Relaxed structures from a DFT study of Ti on Si's site near the interface of pseudomorphic Si0.75Ge0.25 on Si(001)

They can include metastable forms and reference structures, such as a clean host or a free molecule. Learned potentials proposed many of the starting structures, and made any amorphous part.

A periodic cell (Ge30Si209Ti, charge -2), relaxed in r2SCAN:
240
Lattice="12.174 0 0 0 12.174 0 0 0 32.9198" pbc="T T T"
Si 7.909 0.598 0.688
Si 11.556 1.855 0.694
Si 3.032 3.032 0.712
Si 6.673 4.286 0.69
Ge 10.337 5.476 0.715
Si 1.822 6.684 0.71
Si 5.463 7.925 0.707
Ge 9.115 9.135 0.715
Ge 0.622 10.308 0.692
Si 4.263 11.564 0.716
Ge 0.006 0.025 2.087
Si 3.652 1.215 2.08
Ge 7.303 2.443 2.082
Si 10.961 3.634 2.105
Si 2.399 4.85 2.061
Si 6.098 6.107 2.055
Si 9.742 7.31 2.12
Si 1.223 8.479 2.109
Si 4.85 9.738 2.088
Si 8.466 10.979 2.089
Ge 4.241 5.497 3.437
Si 7.903 6.71 3.436
Si 1.858 0.61 3.465
Si 5.463 1.798 3.459
Si 9.157 3.031 3.475
Si 0.596 4.277 3.457
Si 11.573 7.895 3.475
Si 3.033 9.136 3.465
Si 6.665 10.353 3.46
Ge 10.301 11.568 3.496
Si 6.082 0.003 4.835
Ge 8.525 4.878 4.85
Si 3.605 7.319 4.839
Si 7.29 8.516 4.786
Si 10.967 9.709 4.827
Si 2.459 10.973 4.821
Si 9.715 1.244 4.889
Ge 1.203 2.435 4.863
Ge 4.862 3.626 4.872
Si 12.171 6.077 4.853
Si 7.883 0.64 6.216
Si 10.375 5.466 6.247
Si 1.815 6.684 6.221
Ge 5.475 7.886 6.2
Ge 9.129 9.079 6.198
Ge 0.614 10.367 6.22
Si 4.255 11.616 6.196
Si 11.53 1.826 6.265
Si 3.022 3.051 6.277
Si 6.7 4.254 6.258
Si 12.167 0.028 7.638
Si 3.647 1.227 7.61
Si 7.298 2.439 7.612
Si 10.954 3.65 7.63
Si 2.423 4.879 7.617
Si 6.075 6.055 7.618
Si 9.716 7.249 7.615
Si 1.203 8.499 7.58
Ge 4.875 9.786 7.595
Ge 8.531 10.975 7.608
Si 1.828 0.631 8.982
Si 5.467 1.859 8.965
Si 9.123 3.03 8.984
Si 0.608 4.267 8.992
Si 4.257 5.451 8.977
Si 7.899 6.649 8.968
Ge 11.549 7.915 8.998
Ge 3 9.145 8.995
Si 6.704 10.357 8.994
Si 10.368 11.573 9.015
Si 1.248 2.454 10.349
Si 8.487 4.841 10.34
Ge 6.103 0.032 10.359
Si 9.722 1.21 10.352
Si 4.866 3.652 10.364
Si 0.021 6.074 10.377
Ge 3.654 7.269 10.402
Ge 7.307 8.503 10.366
Si 10.945 9.761 10.404
Si 2.372 10.988 10.367
Ge 11.582 1.792 11.728
Si 3.045 3.065 11.74
Si 6.692 4.253 11.735
Ge 10.316 5.507 11.728
Si 7.935 0.634 11.766
Si 1.803 6.673 11.786
Si 5.496 7.873 11.786
Si 9.128 9.16 11.769
Si 0.602 10.343 11.761
Ge 4.215 11.58 11.756
Si 3.613 1.257 13.124
Si 7.318 2.454 13.118
Si 2.445 4.865 13.14
Si 6.106 6.055 13.136
Si 9.695 7.338 13.132
Si 1.234 8.525 13.114
Si 8.503 10.979 13.125
Ge 10.948 3.648 13.161
Ge 4.871 9.709 13.175
Si 0.004 12.136 13.151
Si 1.835 0.591 14.486
Ge 5.473 1.829 14.516
Si 9.088 3.074 14.529
Si 0.637 4.248 14.5
Si 4.281 5.47 14.497
Si 7.905 6.703 14.517
Ge 11.55 7.952 14.5
Si 3.013 9.099 14.541
Si 6.723 10.356 14.54
Si 10.321 11.568 14.479
Ge 9.715 1.223 15.902
Ge 1.226 2.417 15.912
Si 4.868 3.677 15.912
Si 8.51 4.89 15.901
Ge 0.006 6.063 15.904
Si 3.667 7.271 15.876
Si 7.308 8.522 15.896
Si 10.913 9.796 15.881
Si 2.439 10.962 15.86
Si 6.079 12.149 15.915
Si 0.562 10.485 17.172
Si 7.878 0.597 17.296
Si 11.544 1.856 17.314
Si 3.084 3.022 17.298
Si 6.692 4.27 17.271
Si 10.318 5.483 17.29
Si 1.894 6.607 17.253
Si 5.48 7.904 17.254
Si 9.124 9.139 17.269
Si 4.249 11.536 17.265
Si 12.163 0.031 18.649
Si 3.665 1.185 18.638
Si 7.293 2.439 18.64
Si 6.068 6.083 18.636
Si 9.704 7.309 18.639
Ti 1.217 8.571 18.627
Si 4.895 9.727 18.629
Si 8.526 10.956 18.645
Si 10.936 3.675 18.657
Si 2.447 4.827 18.657
Si 1.832 0.603 20.002
Si 5.477 1.819 20.008
Si 9.118 3.039 20.011
Si 0.601 4.263 20.009
Si 4.258 5.473 20.011
Si 7.885 6.695 19.998
Si 6.709 10.343 19.999
Si 10.35 11.558 20.006
Si 11.477 7.864 20.068
Si 3.148 9.164 20.087
Si 9.732 1.208 21.367
Si 1.212 2.43 21.363
Si 4.868 3.647 21.369
Si 8.513 4.871 21.367
Si 12.159 6.065 21.398
Si 3.67 7.292 21.395
Si 7.296 8.518 21.372
Si 10.932 9.732 21.387
Si 2.443 10.974 21.396
Si 6.085 12.166 21.367
Si 7.908 0.601 22.732
Si 11.561 1.818 22.728
Si 3.037 3.045 22.729
Si 6.694 4.256 22.733
Si 1.821 6.696 22.735
Si 9.111 9.138 22.749
Si 0.602 10.343 22.73
Si 10.336 5.456 22.751
Si 5.489 7.898 22.754
Si 4.263 11.585 22.751
Si 3.652 1.23 24.102
Si 7.3 2.428 24.092
Si 10.946 3.632 24.102
Si 2.429 4.869 24.091
Si 6.095 6.076 24.107
Si 9.733 7.299 24.093
Si 1.212 8.52 24.092
Si 4.864 9.738 24.092
Si 8.505 10.957 24.107
Si 12.167 12.167 24.09
Si 1.82 0.61 25.449
Si 5.476 1.832 25.461
Si 9.123 3.028 25.46
Si 0.604 4.256 25.45
Si 4.258 5.474 25.454
Si 7.918 6.688 25.463
Si 11.56 7.91 25.451
Si 3.038 9.132 25.45
Si 6.682 10.348 25.463
Si 10.341 11.564 25.456
Si 6.074 0 26.82
Si 9.731 1.208 26.825
Si 1.211 2.434 26.815
Si 4.866 3.653 26.82
Si 8.519 4.857 26.82
Si 12.168 6.083 26.812
Si 3.647 7.304 26.808
Si 7.3 8.517 26.815
Si 10.95 9.735 26.813
Si 2.428 10.958 26.811
Si 7.901 0.604 28.179
Si 11.561 1.827 28.178
Si 3.039 3.043 28.175
Si 6.69 4.258 28.18
Si 10.344 5.47 28.175
Si 1.822 6.696 28.169
Si 5.472 7.908 28.169
Si 9.124 9.131 28.175
Si 0.604 10.348 28.17
Si 4.248 11.567 28.178
Si 3.643 1.22 29.539
Si 7.292 2.429 29.539
Si 10.952 3.65 29.544
Si 2.43 4.872 29.531
Si 6.074 6.083 29.534
Si 9.728 7.298 29.528
Si 1.214 8.523 29.53
Si 4.864 9.734 29.526
Si 8.513 10.955 29.538
Si 12.172 12.173 29.532
Si 1.821 0.608 30.898
Si 5.468 1.826 30.906
Si 9.119 3.039 30.897
Si 0.611 4.264 30.895
Si 4.25 5.479 30.901
Si 7.898 6.697 30.888
Si 11.558 7.907 30.88
Si 3.046 9.124 30.891
Si 6.684 10.347 30.892
Si 10.345 11.572 30.889
Si 8.488 4.865 32.24
Si 0.012 6.096 32.247
Si 7.269 8.514 32.245
Si 10.947 9.733 32.222
Si 2.466 10.958 32.243
Si 9.736 1.217 32.261
Si 1.213 2.436 32.258
Si 4.85 3.651 32.266
Si 3.643 7.303 32.268
Si 6.08 12.169 32.261

A periodic cell (Ge30Si209Ti, charge -1, net moment 1 μB), relaxed in r2SCAN:
240
Lattice="12.174 0 0 0 12.174 0 0 0 32.9198" pbc="T T T"
Si 7.917 0.592 0.696
Si 11.565 1.847 0.702
Si 3.04 3.025 0.72
Si 6.682 4.28 0.698
Ge 10.345 5.469 0.722
Si 1.831 6.678 0.717
Si 5.471 7.918 0.715
Ge 9.124 9.129 0.722
Ge 0.63 10.302 0.699
Si 4.271 11.557 0.723
Ge 0.015 0.018 2.095
Si 3.661 1.208 2.087
Ge 7.312 2.437 2.09
Si 10.97 3.627 2.112
Si 2.409 4.844 2.069
Si 6.107 6.101 2.063
Si 9.752 7.303 2.126
Si 1.232 8.474 2.115
Si 4.859 9.731 2.094
Si 8.476 10.972 2.095
Ge 4.25 5.491 3.445
Si 7.912 6.704 3.442
Si 1.866 0.603 3.473
Si 5.471 1.791 3.467
Si 9.164 3.024 3.482
Si 0.604 4.269 3.465
Si 11.582 7.889 3.481
Si 3.042 9.129 3.472
Si 6.673 10.347 3.466
Ge 10.309 11.562 3.503
Si 3.614 7.313 4.846
Si 7.298 8.511 4.793
Si 10.976 9.704 4.834
Si 2.467 10.967 4.829
Si 6.09 12.17 4.843
Si 9.723 1.238 4.896
Ge 1.212 2.429 4.87
Ge 4.87 3.62 4.879
Ge 8.534 4.873 4.856
Si 0.007 6.072 4.86
Si 7.89 0.634 6.224
Si 1.824 6.678 6.228
Ge 5.482 7.881 6.206
Ge 9.137 9.073 6.204
Ge 0.621 10.361 6.227
Si 4.263 11.609 6.203
Si 11.539 1.819 6.27
Si 3.03 3.046 6.283
Si 6.708 4.248 6.263
Si 10.384 5.46 6.253
Si 0 0.021 7.644
Si 3.654 1.221 7.615
Si 7.305 2.434 7.618
Si 10.963 3.644 7.635
Si 2.432 4.874 7.625
Si 6.084 6.051 7.622
Si 9.726 7.244 7.62
Si 1.211 8.493 7.588
Ge 4.882 9.78 7.602
Ge 8.538 10.968 7.612
Si 1.835 0.625 8.988
Si 5.473 1.853 8.971
Si 9.131 3.023 8.988
Si 0.615 4.263 8.999
Si 4.266 5.447 8.984
Si 7.907 6.644 8.973
Ge 11.557 7.91 9.005
Ge 3.008 9.14 9.003
Si 6.711 10.351 8.999
Si 10.374 11.565 9.019
Si 8.498 4.836 10.345
Ge 6.108 0.027 10.364
Si 9.727 1.203 10.357
Si 1.254 2.449 10.354
Si 4.874 3.648 10.37
Si 0.028 6.07 10.386
Ge 3.662 7.265 10.409
Ge 7.316 8.499 10.372
Si 10.953 9.756 10.411
Si 2.379 10.983 10.375
Ge 11.586 1.786 11.729
Si 3.052 3.062 11.742
Si 6.703 4.247 11.738
Ge 10.322 5.503 11.735
Si 7.937 0.631 11.77
Si 1.811 6.67 11.792
Si 5.504 7.87 11.791
Si 9.135 9.155 11.775
Si 0.608 10.339 11.768
Ge 4.223 11.576 11.761
Si 3.62 1.256 13.127
Si 7.323 2.45 13.126
Si 2.452 4.86 13.145
Si 6.118 6.05 13.137
Si 9.703 7.334 13.14
Si 1.239 8.521 13.123
Si 8.506 10.976 13.129
Ge 10.953 3.64 13.162
Ge 4.877 9.706 13.181
Si 0.009 12.135 13.155
Si 1.842 0.593 14.488
Ge 5.477 1.826 14.525
Si 9.094 3.072 14.537
Si 0.638 4.243 14.502
Si 4.293 5.465 14.495
Si 7.911 6.7 14.526
Ge 11.555 7.949 14.509
Si 3.019 9.099 14.548
Si 6.728 10.353 14.548
Si 10.323 11.566 14.48
Ge 9.721 1.22 15.908
Ge 1.231 2.416 15.917
Si 4.872 3.676 15.92
Si 8.518 4.89 15.911
Ge 0.02 6.056 15.905
Si 3.68 7.264 15.869
Si 7.315 8.52 15.908
Si 10.919 9.8 15.881
Si 2.436 10.965 15.863
Si 6.082 12.145 15.925
Si 1.912 6.606 17.24
Si 0.564 10.472 17.171
Si 7.883 0.592 17.303
Si 11.552 1.848 17.322
Si 3.084 3.023 17.309
Si 6.698 4.269 17.278
Si 10.33 5.482 17.295
Si 5.48 7.903 17.26
Si 9.137 9.136 17.274
Si 4.249 11.531 17.27
Si 3.669 1.182 18.644
Si 7.298 2.436 18.646
Si 6.072 6.084 18.644
Ti 1.212 8.552 18.629
Si 4.885 9.722 18.642
Si 12.172 0.018 18.651
Si 10.943 3.672 18.662
Si 2.449 4.835 18.661
Si 9.722 7.309 18.651
Si 8.532 10.95 18.654
Si 1.836 0.596 20.01
Si 5.481 1.816 20.014
Si 9.123 3.037 20.017
Si 0.605 4.265 20.017
Si 4.258 5.476 20.02
Si 7.896 6.693 20.001
Si 6.706 10.339 20.003
Si 10.358 11.552 20.014
Si 11.478 7.876 20.095
Si 3.139 9.152 20.098
Si 9.739 1.205 21.372
Si 1.219 2.428 21.366
Si 4.872 3.647 21.375
Si 8.52 4.869 21.373
Si 12.159 6.065 21.409
Si 3.68 7.295 21.41
Si 7.301 8.515 21.379
Si 10.93 9.733 21.407
Si 2.456 10.968 21.405
Si 6.089 12.163 21.374
Si 7.913 0.597 22.738
Si 11.567 1.815 22.733
Si 3.042 3.042 22.735
Si 6.699 4.254 22.739
Si 1.828 6.691 22.742
Si 0.609 10.342 22.738
Si 10.342 5.448 22.76
Si 5.497 7.891 22.765
Si 9.11 9.138 22.763
Si 4.268 11.584 22.761
Si 3.659 1.231 24.113
Si 7.307 2.425 24.098
Si 10.95 3.626 24.114
Si 2.435 4.866 24.099
Si 6.105 6.072 24.119
Si 9.738 7.295 24.1
Si 1.218 8.518 24.099
Si 4.872 9.736 24.1
Si 8.505 10.956 24.121
Si 0 12.165 24.098
Si 1.825 0.608 25.458
Si 5.483 1.83 25.47
Si 9.128 3.021 25.472
Si 0.609 4.251 25.459
Si 4.264 5.47 25.461
Si 7.927 6.681 25.474
Si 11.565 7.905 25.458
Si 3.044 9.128 25.457
Si 6.684 10.346 25.475
Si 10.347 11.56 25.464
Si 9.737 1.202 26.835
Si 1.218 2.43 26.824
Si 4.875 3.652 26.829
Si 8.528 4.853 26.831
Si 0.001 6.079 26.82
Si 3.654 7.3 26.815
Si 7.307 8.513 26.823
Si 10.957 9.731 26.82
Si 2.435 10.954 26.817
Si 6.078 12.172 26.831
Si 7.907 0.597 28.189
Si 11.568 1.821 28.187
Si 3.047 3.039 28.183
Si 6.697 4.253 28.19
Si 10.353 5.464 28.185
Si 1.829 6.691 28.176
Si 5.479 7.903 28.176
Si 9.132 9.125 28.183
Si 0.611 10.342 28.177
Si 4.253 11.563 28.187
Si 3.65 1.215 29.549
Si 7.3 2.424 29.549
Si 2.439 4.867 29.539
Si 6.082 6.08 29.543
Si 9.736 7.293 29.537
Si 1.222 8.518 29.537
Si 4.872 9.729 29.534
Si 8.521 10.949 29.547
Si 0.006 12.167 29.54
Si 10.961 3.644 29.553
Si 1.827 0.602 30.907
Si 5.475 1.819 30.914
Si 9.127 3.032 30.905
Si 0.62 4.257 30.904
Si 4.258 5.473 30.909
Si 7.906 6.691 30.896
Si 11.566 7.901 30.887
Si 3.054 9.118 30.898
Si 6.691 10.34 30.901
Si 10.353 11.565 30.897
Si 8.497 4.86 32.249
Si 10.955 9.728 32.231
Si 2.474 10.953 32.25
Si 9.745 1.211 32.27
Si 1.221 2.43 32.267
Si 4.858 3.647 32.274
Si 0.021 6.091 32.255
Si 3.651 7.297 32.275
Si 7.277 8.508 32.254
Si 6.088 12.163 32.269

A periodic cell (Ge30Si209Ti), relaxed in r2SCAN:
240
Lattice="12.174 0 0 0 12.174 0 0 0 32.9198" pbc="T T T"
Si 7.916 0.594 0.696
Si 11.565 1.848 0.702
Si 3.039 3.026 0.72
Si 6.682 4.281 0.698
Ge 10.345 5.47 0.722
Si 1.831 6.679 0.717
Si 5.471 7.92 0.715
Ge 9.123 9.13 0.722
Ge 0.63 10.304 0.699
Si 4.271 11.559 0.723
Ge 0.015 0.02 2.095
Si 3.661 1.21 2.087
Ge 7.311 2.438 2.09
Si 10.97 3.628 2.112
Si 2.409 4.845 2.069
Si 6.107 6.103 2.063
Si 9.752 7.304 2.126
Si 1.232 8.475 2.115
Si 4.859 9.733 2.094
Si 8.476 10.973 2.095
Ge 4.25 5.492 3.444
Si 7.913 6.705 3.443
Si 1.865 0.605 3.473
Si 5.471 1.792 3.467
Si 9.164 3.025 3.482
Si 0.604 4.27 3.465
Si 11.582 7.89 3.481
Si 3.042 9.13 3.471
Si 6.673 10.348 3.466
Ge 10.309 11.563 3.502
Si 3.614 7.314 4.845
Si 7.298 8.512 4.795
Si 10.976 9.705 4.833
Si 2.467 10.968 4.829
Si 6.09 12.172 4.843
Si 9.723 1.239 4.896
Ge 1.212 2.43 4.871
Ge 4.871 3.621 4.88
Ge 8.534 4.874 4.857
Si 0.007 6.073 4.86
Si 7.89 0.635 6.225
Si 1.824 6.679 6.228
Ge 5.482 7.881 6.206
Ge 9.137 9.075 6.205
Ge 0.622 10.362 6.226
Si 4.263 11.61 6.204
Si 11.538 1.82 6.271
Si 3.031 3.045 6.284
Si 6.709 4.249 6.263
Si 10.384 5.461 6.253
Si 0.001 0.022 7.643
Si 3.656 1.221 7.618
Si 7.306 2.435 7.62
Si 10.962 3.646 7.637
Si 2.431 4.874 7.624
Si 6.084 6.051 7.623
Si 9.725 7.245 7.619
Si 1.211 8.494 7.586
Ge 4.883 9.781 7.601
Ge 8.54 10.97 7.613
Si 1.835 0.625 8.989
Si 5.476 1.852 8.975
Si 9.131 3.025 8.992
Si 0.615 4.262 9
Si 4.265 5.445 8.985
Si 7.907 6.645 8.973
Ge 11.557 7.91 9.003
Ge 3.008 9.14 9.001
Si 6.712 10.351 8.999
Si 10.376 11.568 9.021
Si 8.495 4.838 10.348
Ge 6.113 0.025 10.367
Si 9.731 1.205 10.362
Si 1.255 2.449 10.356
Si 4.872 3.647 10.374
Si 0.028 6.071 10.383
Ge 3.663 7.266 10.406
Ge 7.317 8.499 10.372
Si 10.954 9.756 10.409
Si 2.38 10.982 10.373
Ge 11.59 1.788 11.736
Si 3.05 3.059 11.747
Si 6.698 4.249 11.742
Ge 10.324 5.503 11.733
Si 7.944 0.628 11.775
Si 1.812 6.669 11.789
Si 5.503 7.87 11.789
Si 9.137 9.155 11.774
Si 0.608 10.339 11.765
Ge 4.224 11.576 11.758
Si 3.621 1.249 13.131
Si 7.324 2.45 13.123
Si 2.452 4.862 13.145
Si 6.113 6.054 13.141
Si 9.702 7.333 13.138
Si 1.241 8.52 13.119
Si 8.514 10.971 13.135
Ge 10.954 3.647 13.165
Ge 4.88 9.708 13.177
Si 0.01 12.131 13.158
Si 1.839 0.586 14.495
Ge 5.48 1.825 14.521
Si 9.095 3.069 14.535
Si 0.644 4.243 14.508
Si 4.287 5.463 14.503
Si 7.912 6.698 14.524
Ge 11.557 7.946 14.505
Si 3.021 9.099 14.544
Si 6.729 10.353 14.546
Si 10.333 11.562 14.492
Ge 9.72 1.219 15.907
Ge 1.232 2.413 15.917
Si 4.875 3.673 15.918
Si 8.514 4.885 15.906
Ge 0.006 6.057 15.91
Si 3.687 7.277 15.874
Si 7.316 8.519 15.901
Si 10.92 9.782 15.892
Si 2.448 10.958 15.871
Si 6.088 12.148 15.92
Si 1.916 6.591 17.236
Si 0.569 10.473 17.183
Si 7.883 0.593 17.302
Si 11.55 1.85 17.314
Si 3.087 3.018 17.3
Si 6.698 4.266 17.278
Si 10.321 5.472 17.296
Si 5.488 7.903 17.263
Si 9.129 9.134 17.277
Si 4.259 11.539 17.269
Si 3.672 1.187 18.646
Si 7.299 2.435 18.645
Si 6.073 6.08 18.642
Si 9.705 7.3 18.644
Ti 1.21 8.536 18.639
Si 4.898 9.729 18.635
Si 12.169 0.03 18.657
Si 10.939 3.666 18.664
Si 2.452 4.821 18.666
Si 8.528 10.952 18.652
Si 1.837 0.606 20.009
Si 5.484 1.816 20.015
Si 9.12 3.035 20.018
Si 0.604 4.255 20.015
Si 4.263 5.467 20.019
Si 7.889 6.687 20.009
Si 6.71 10.342 20.01
Si 10.352 11.559 20.012
Si 11.458 7.869 20.095
Si 3.151 9.155 20.093
Si 9.736 1.208 21.376
Si 1.218 2.428 21.373
Si 4.873 3.642 21.378
Si 8.517 4.865 21.374
Si 12.166 6.058 21.403
Si 3.673 7.282 21.402
Si 7.301 8.514 21.378
Si 10.935 9.744 21.4
Si 2.446 10.973 21.397
Si 6.09 12.165 21.375
Si 7.913 0.598 22.74
Si 11.565 1.815 22.735
Si 3.043 3.042 22.737
Si 6.698 4.252 22.742
Si 1.826 6.691 22.743
Si 0.61 10.341 22.739
Si 10.34 5.452 22.754
Si 5.493 7.896 22.759
Si 9.114 9.132 22.757
Si 4.268 11.578 22.754
Si 3.655 1.225 24.109
Si 7.306 2.425 24.101
Si 10.953 3.631 24.11
Si 2.435 4.865 24.101
Si 6.098 6.073 24.114
Si 9.74 7.295 24.099
Si 1.217 8.517 24.102
Si 4.869 9.735 24.1
Si 8.511 10.954 24.116
Si -0.001 12.166 24.1
Si 1.825 0.607 25.46
Si 5.481 1.826 25.466
Si 9.128 3.026 25.469
Si 0.608 4.253 25.461
Si 4.262 5.471 25.462
Si 7.922 6.684 25.469
Si 11.564 7.906 25.46
Si 3.044 9.127 25.459
Si 6.687 10.343 25.47
Si 10.347 11.559 25.465
Si 9.738 1.206 26.832
Si 1.218 2.431 26.824
Si 4.872 3.649 26.825
Si 8.525 4.855 26.827
Si 0 6.08 26.822
Si 3.652 7.3 26.817
Si 7.306 8.513 26.822
Si 10.957 9.732 26.822
Si 2.435 10.954 26.819
Si 6.08 12.17 26.827
Si 7.908 0.599 28.186
Si 11.567 1.823 28.186
Si 3.046 3.039 28.182
Si 6.695 4.253 28.186
Si 10.349 5.466 28.184
Si 1.828 6.692 28.178
Si 5.479 7.903 28.176
Si 9.131 9.126 28.183
Si 0.611 10.343 28.178
Si 4.256 11.562 28.186
Si 3.651 1.216 29.547
Si 7.3 2.425 29.547
Si 2.438 4.868 29.539
Si 6.081 6.079 29.541
Si 9.735 7.294 29.537
Si 1.222 8.518 29.539
Si 4.873 9.729 29.534
Si 8.521 10.951 29.546
Si 0.006 12.168 29.54
Si 10.959 3.646 29.552
Si 1.828 0.603 30.906
Si 5.475 1.821 30.913
Si 9.126 3.034 30.904
Si 0.618 4.259 30.903
Si 4.257 5.474 30.909
Si 7.905 6.691 30.895
Si 11.565 7.902 30.888
Si 3.054 9.119 30.899
Si 6.691 10.342 30.9
Si 10.353 11.567 30.897
Si 8.497 4.861 32.248
Si 10.955 9.729 32.231
Si 9.744 1.212 32.269
Si 1.221 2.432 32.266
Si 4.858 3.648 32.273
Si 0.02 6.092 32.255
Si 3.651 7.299 32.276
Si 7.277 8.509 32.253
Si 2.474 10.954 32.25
Si 6.088 12.165 32.269
